{"compound": "MgScAlO4", "space_group": "R3m", "method": "r²SCAN", "remark": "signs depend on the cell's orientation", "second-harmonic coefficient (d22) [pm/V]": -0.92, "second-harmonic coefficient (d33) [pm/V]": -0.67, "second-harmonic coefficient (d31) [pm/V]": -0.20}